According to transition-state theory on optB88-vdW//r2SCAN+rVV10, the reaction [C6H17N2Si]* + CoCp(CO)2 → [C6H17N2Si]Co(C5H5)(CO)* + CO (CoCp(CO)2 = dicarbonyl(cyclopentadienyl)cobalt) at a full inhibitor layer of bis(dimethylamino)dimethylsilane (bound by SiMe2(NMe2)2 → SiC6H17N2* + ½ H2; 1.9 per nm²) on bare Ru(0001) (1.57 nm² cell, gas at 10 Pa) (remark: not checked against measurements; its electronic state is in doubt; with estimated vibrations) has a base-10 logarithm of the unimolecular rate constant from the adsorbed state in s⁻¹ at 250 °C of -5.7.
According to transition-state theory on rev-vdW-DF2//r2SCAN+rVV10, the reaction MoOF4 → MoOF3* + F* at a full inhibitor layer of butanethiol (bound by BuSH → C4H9S* + ½ H2; 5.9 per nm²), less one molecule per cell, on bare Mo(110) (1.54 nm² cell, gas at 10 Pa) (remark: not checked against measurements; from a constrained structure, not a true saddle; the adsorbed precursor is ionized, so this holds only at about one per cell; the inhibitors move aside, over an unknown barrier; the top may be a constrained point on the way into the layer; with estimated vibrations) has a base-10 logarithm of the unimolecular rate constant from the adsorbed state in s⁻¹ at 400 °C of 8.2.